Simulation summary

Calculations on tetragonal AlOsRe4WV3 (#139) with r²SCAN yield a bulk elastic modulus of 303 GPa.
With r²SCAN, we obtain for hexagonal Ta36MgSi17C18 (#187) a bulk elastic modulus of 231 GPa.
With r2SCAN+rVV10, we obtain for RhTe2 (Pnma) a bulk elastic modulus of 78 GPa.
With r2SCAN+U, we obtain for Mg4CdV3F16 (Imm2) a bulk elastic modulus of 102 GPa.
Calculations on trigonal Pt2CuSe6 (#162) with r2SCAN+D4 yield a bulk elastic modulus of 65 GPa.
With r²SCAN, we obtain for Li6ZnO4 (Cmcm) a bulk elastic modulus of 89 GPa.
With r2SCAN+rVV10, we obtain for orthorhombic Al7As3S6 (#22) a bulk elastic modulus of 57 GPa.
With r²SCAN, we obtain for monoclinic Ti9C6Bi2 (#12) a bulk elastic modulus of 146 GPa.
With r²SCAN, we obtain for tetragonal Ti4C3N (#139) a bulk elastic modulus of 274 GPa.
With r2SCAN+U, we obtain for orthorhombic CrMnLaSr3O8 (#38) a bulk elastic modulus of 147 GPa.
With r²SCAN, we obtain for monoclinic Al3Pt17Fe10 (#10) a bulk elastic modulus of 217 GPa.
With r²SCAN, we obtain for Ni2Si3P3 (R-3) a bulk elastic modulus of 131 GPa.
With r²SCAN, we obtain for rhombohedral Zr2Hf4RbN7 (#166) a bulk elastic modulus of 194 GPa.
With r²SCAN, we obtain for tetragonal Co5Mn2Si12 (#139) a bulk elastic modulus of 155 GPa.
With r²SCAN, we obtain for cubic Bi3Sr (#221) a bulk elastic modulus of 46 GPa.
With r2SCAN+rVV10, we obtain for orthorhombic Au2KCs (#59) a bulk elastic modulus of 19 GPa.